DFT results

crystal & system & method & Cr Bader charge [e] & Hirshfeld magnetic moment of Cr [μB] & total magnetic moment [μB] & closest Cr–N distance [angstrom] \\
\hline
one Cr atom adsorbed on 2% biaxially tensile-strained free-standing monolayer h-BN with a single B vacancy & at its final position after adsorption & r²SCAN+rVV10 & 1.47 & 2.80 & 3 & 1.82 \\